DFT results

Within r2SCAN, harmonic, Cu2NiO3 (I4/mmm) is found to have a lowest Γ-point optical phonon frequency (r2SCAN, negative if imaginary) of 77 1/cm, a frequency of the top phonon branch at Γ at the r2SCAN level, ignoring LO-TO splitting of 497 1/cm, a DFT (r2SCAN) frequency of the lowest-lying period-doubling lattice mode (imaginary taken as negative) of 32 1/cm, a r²SCAN minimum phonon frequency (negative if imaginary, otherwise set to 0) of 0 1/cm, a highest frequency in the r²SCAN phonon dispersion of 539 1/cm and a mean phonon wavenumber at the r²SCAN level of 276 1/cm.

Within r2SCAN, harmonic, HfIr2Zn (Fm-3m) is found to have a lowest Γ-point optical phonon frequency (r2SCAN, negative if imaginary) of 158 1/cm, a frequency of the top phonon branch at Γ at the r2SCAN level, ignoring LO-TO splitting of 177 1/cm, a DFT (r2SCAN) frequency of the lowest-lying period-doubling lattice mode (imaginary taken as negative) of 78 1/cm, a r²SCAN minimum phonon frequency (negative if imaginary, otherwise set to 0) of 0 1/cm, a highest frequency in the r²SCAN phonon dispersion of 219 1/cm and a mean phonon wavenumber at the r²SCAN level of 144 1/cm.

Within r2SCAN+rVV10, harmonic, Li2ZnS2 (P3m1) is found to have a lowest Γ-point optical phonon frequency (r2SCAN, negative if imaginary) of 113 1/cm, a frequency of the top phonon branch at Γ at the r2SCAN level, ignoring LO-TO splitting of 461 1/cm, a DFT (r2SCAN) frequency of the lowest-lying period-doubling lattice mode (imaginary taken as negative) of 24 1/cm, a r²SCAN minimum phonon frequency (negative if imaginary, otherwise set to 0) of 0 1/cm, a highest frequency in the r²SCAN phonon dispersion of 497 1/cm and a mean phonon wavenumber at the r²SCAN level of 251 1/cm.

Within r2SCAN+rVV10, harmonic, chalcopyrite MgSiAs2 (element: Mg) is found to have a lowest Γ-point optical phonon frequency (r2SCAN, negative if imaginary) of 83 1/cm, a frequency of the top phonon branch at Γ at the r2SCAN level, ignoring LO-TO splitting of 396 1/cm, a DFT (r2SCAN) frequency of the lowest-lying period-doubling lattice mode (imaginary taken as negative) of 60 1/cm, a r²SCAN minimum phonon frequency (negative if imaginary, otherwise set to 0) of 0 1/cm, a highest frequency in the r²SCAN phonon dispersion of 429 1/cm and a mean phonon wavenumber at the r²SCAN level of 230 1/cm.

Zn2VO4 (Imma) was studied in harmonic phonons (r2SCAN, with PBEsol+U's Born charges), where its lowest Γ-point optical phonon frequency (r2SCAN, negative if imaginary) equals 86 1/cm, its frequency of the top phonon branch at Γ at the r2SCAN level, ignoring LO-TO splitting equals 692 1/cm, its DFT (r2SCAN) frequency of the lowest-lying period-doubling lattice mode (imaginary taken as negative) equals 72 1/cm, its r²SCAN minimum phonon frequency (negative if imaginary, otherwise set to 0) equals 0 1/cm, its highest frequency in the r²SCAN phonon dispersion equals 734 1/cm and its mean phonon wavenumber at the r²SCAN level equals 341 1/cm.

GeS2 (P42/nmc) was studied in r2SCAN+D4, harmonic, where its lowest Γ-point optical phonon frequency (r2SCAN, negative if imaginary) equals 39 1/cm, its frequency of the top phonon branch at Γ at the r2SCAN level, ignoring LO-TO splitting equals 463 1/cm, its DFT (r2SCAN) frequency of the lowest-lying period-doubling lattice mode (imaginary taken as negative) equals 20 1/cm, its r²SCAN minimum phonon frequency (negative if imaginary, otherwise set to 0) equals 0 1/cm, its highest frequency in the r²SCAN phonon dispersion equals 464 1/cm and its mean phonon wavenumber at the r²SCAN level equals 241 1/cm.

trigonal Y2O2S was studied in r2SCAN, harmonic, where its lowest Γ-point optical phonon frequency (r2SCAN, negative if imaginary) equals 141 1/cm, its frequency of the top phonon branch at Γ at the r2SCAN level, ignoring LO-TO splitting equals 470 1/cm, its DFT (r2SCAN) frequency of the lowest-lying period-doubling lattice mode (imaginary taken as negative) equals 81 1/cm, its r²SCAN minimum phonon frequency (negative if imaginary, otherwise set to 0) equals 0 1/cm, its highest frequency in the r²SCAN phonon dispersion equals 571 1/cm and its mean phonon wavenumber at the r²SCAN level equals 288 1/cm.

orthorhombic LaInO3 (Pnma) (element: O) was studied in r2SCAN, harmonic, where its lowest Γ-point optical phonon frequency (r2SCAN, negative if imaginary) equals 75 1/cm, its frequency of the top phonon branch at Γ at the r2SCAN level, ignoring LO-TO splitting equals 611 1/cm, its DFT (r2SCAN) frequency of the lowest-lying period-doubling lattice mode (imaginary taken as negative) equals 56 1/cm, its r²SCAN minimum phonon frequency (negative if imaginary, otherwise set to 0) equals 0 1/cm, its highest frequency in the r²SCAN phonon dispersion equals 611 1/cm and its mean phonon wavenumber at the r²SCAN level equals 283 1/cm.